Calculated properties

Within r2SCAN, cubic MgNi$_4$Bi (F-43m, no. 216) is found to have a color coordinate L* of 81, an a* coordinate in CIELAB color space of 2, a b* of 6 and a C*$_{ab}$ of 6.
Within r2SCAN, rhombohedral AgAu$_8$Zn$_6$ (R-3, no. 148) is found to have a color coordinate L* of 91, an a* coordinate in CIELAB color space of -1, a b* of 6 and a C*$_{ab}$ of 6.